{"formula": "Be₂Zn₃Se₂Te₃", "sg": "R3m", "xc": "PET-OMAD-S (machine-learned potential)", "lowest zone-centre optic mode frequency (negative when imaginary) [1/cm]": 34.11}
{"formula": "Si₂GeSn", "sg": "P4̄m2", "case": "(001)-plane biaxial strain: -1.2%", "xc": "LDA", "lowest zone-centre optic mode frequency (negative when imaginary) [1/cm]": 69.96}
{"formula": "Rb₅AgTe₃", "sg": "P6̄2m", "case": "in the K₅AgTe₃ lattice", "xc": "PET-OMat-S (machine-learned potential)", "lowest zone-centre optic mode frequency (negative when imaginary) [1/cm]": -25.72}
{"formula": "ZrSi₅Ge₆", "sg": "C2", "xc": "PBEsol", "lowest zone-centre optic mode frequency (negative when imaginary) [1/cm]": 38.59}
{"formula": "YReFe2Si2", "sg": "Cmmm", "xc": "PET-OMat-S (machine-learned potential)", "lowest zone-centre optic mode frequency (negative when imaginary) [1/cm]": 120.1}
{"formula": "MoCSi", "sg": "I4mm", "case": "(001)-plane biaxial strain: -0.8%", "xc": "PBEsol", "lowest zone-centre optic mode frequency (negative when imaginary) [1/cm]": 103.5}
{"formula": "Pb2ZrRuO6", "sg": "Pmm2", "xc": "SevenNet-l3i5 (machine-learned potential)", "lowest zone-centre optic mode frequency (negative when imaginary) [1/cm]": -40.01}
{"formula": "PbZrO3", "sg": "P4mm", "case": "-2.25% biaxial strain in the (001) plane, other dimensions held", "xc": "PBE", "lowest zone-centre optic mode frequency (negative when imaginary) [1/cm]": -35.69, "relative permittivity ε_r (electronic contribution, averaged over directions)": 6.114, "experiment": "unstrained PbZrO3 (Pbam): electronic permittivity 4.8"}
{"formula": "Ge2SSe", "sg": "Pmm2", "xc": "LDA", "lowest zone-centre optic mode frequency (negative when imaginary) [1/cm]": -74.32}
{"formula": "aluminium arsenide (AlAs)", "sg": "P6₃mc", "case": "in the AlP lattice", "xc": "PBE", "lowest zone-centre optic mode frequency (negative when imaginary) [1/cm]": 52.51, "relative permittivity ε_r (electronic contribution, averaged over directions)": 9.021, "experiment": "unstrained AlAs (sphalerite, F-43m): electronic permittivity 8.16 (extrapolated to high frequency)"}
{"formula": "spinel cadmium aluminum oxide", "xc": "MACE-MPA-0 (machine-learned potential)", "lowest zone-centre optic mode frequency (negative when imaginary) [1/cm]": 135.4}
{"formula": "In₃AsSb₂", "sg": "I4̄m2", "case": "biaxially strained by +2.25% in the (001) plane, cell otherwise fixed", "xc": "PBEsol", "lowest zone-centre optic mode frequency (negative when imaginary) [1/cm]": 38.43}
{"formula": "IrAgCdSn", "sg": "P2₁", "xc": "PET-OMAD-S (machine-learned potential)", "lowest zone-centre optic mode frequency (negative when imaginary) [1/cm]": 29.53}
{"formula": "Mo₄S₅Se₃", "sg": "P3m1", "case": "(0001)-plane biaxial strain: -1%", "xc": "r2SCAN+D3(BJ)", "lowest zone-centre optic mode frequency (negative when imaginary) [1/cm]": 19.15}
{"formula": "Ba₂SnTiO₆", "sg": "P4/mmm", "case": "(001)-plane biaxial strain: +4.5%", "xc": "PBE", "lowest zone-centre optic mode frequency (negative when imaginary) [1/cm]": -279.2}
{"formula": "CdZnSe₂", "sg": "P3m1", "case": "at p = 2 GPa", "xc": "PET-MAD-S 1.6 (machine-learned potential)", "lowest zone-centre optic mode frequency (negative when imaginary) [1/cm]": 39.63}
{"formula": "cubic SrTiO3", "sg": "Pm-3m", "xc": "AM05", "lowest zone-centre optic mode frequency (negative when imaginary) [1/cm]": -87.99}
{"formula": "Si6GeSn5", "sg": "Cm", "xc": "PET-OMat-S (machine-learned potential)", "lowest zone-centre optic mode frequency (negative when imaginary) [1/cm]": 28.41}
{"formula": "Ga₂AlPAs₂", "sg": "I4̄m2", "xc": "PBE", "lowest zone-centre optic mode frequency (negative when imaginary) [1/cm]": 80.50}
{"formula": "rhodium(IV) oxide (RhO₂)", "case": "two-dimensional (2D) nanosheet, ε_biax = -2% in plane", "xc": "PBE", "lowest zone-centre optic mode frequency (negative when imaginary) [1/cm]": 465.0}
{"formula": "cinnabar-type mercury(II) selenide", "sg": "P3₂21", "xc": "PBE+D3(BJ)", "lowest zone-centre optic mode frequency (negative when imaginary) [1/cm]": 29.02}
{"formula": "LaFeSi", "sg": "P4/nmm", "case": "uniaxially strained by +1% along [110], zero transverse strain", "xc": "MACE-MPA-0 (machine-learned potential)", "lowest zone-centre optic mode frequency (negative when imaginary) [1/cm]": 81.63}
{"formula": "PbCaTi₂O₆", "sg": "R3m", "xc": "MACE-MPA-0 (machine-learned potential)", "lowest zone-centre optic mode frequency (negative when imaginary) [1/cm]": -140.5}
{"formula": "MoTeSe", "case": "two-dimensional (2D) nanosheet", "xc": "PBEsol", "lowest zone-centre optic mode frequency (negative when imaginary) [1/cm]": 87.69}
{"formula": "zinc-blende boron monophosphide", "sg": "F4̄3m", "case": "(001)-plane biaxial strain: +3%", "xc": "GFN1-xTB (tight binding)", "lowest zone-centre optic mode frequency (negative when imaginary) [1/cm]": 744.7}
{"formula": "barium hafnium sulfide (BaHfS₃)", "sg": "P4mm", "xc": "PET-OMAD-S+D3(BJ) (machine-learned potential)", "lowest zone-centre optic mode frequency (negative when imaginary) [1/cm]": 47.67}
{"formula": "In6As5N", "sg": "P31m", "xc": "PET-OMat-S+D3(BJ) (machine-learned potential)", "lowest zone-centre optic mode frequency (negative when imaginary) [1/cm]": 39.71}
{"formula": "AgCuCl₂", "sg": "P3m1", "case": "(0001)-plane biaxial strain: +2.4%", "xc": "PBE", "remark": "doubtful", "lowest zone-centre optic mode frequency (negative when imaginary) [1/cm]": 21.05}
{"formula": "lead zirconate titanate 50/50 (Pb₂ZrTiO₆)", "sg": "Amm2", "xc": "PBEsol", "lowest zone-centre optic mode frequency (negative when imaginary) [1/cm]": -57.83}
{"formula": "graphite (carbon)", "sg": "P6₃/mmc", "case": "biaxially strained by +1% in the (0001) plane, cell otherwise fixed", "xc": "rev-vdW-DF2", "lowest zone-centre optic mode frequency (negative when imaginary) [1/cm]": 45.74}
{"formula": "YIn₂N₃", "sg": "P3̄m1", "xc": "PBE", "lowest zone-centre optic mode frequency (negative when imaginary) [1/cm]": 93.24}
{"formula": "dicalcium nitride hydride (Ca₂NH)", "sg": "P3̄m1", "xc": "PBEsol", "lowest zone-centre optic mode frequency (negative when imaginary) [1/cm]": 182.0, "relative permittivity ε_r (electronic contribution, averaged over directions)": 5.601}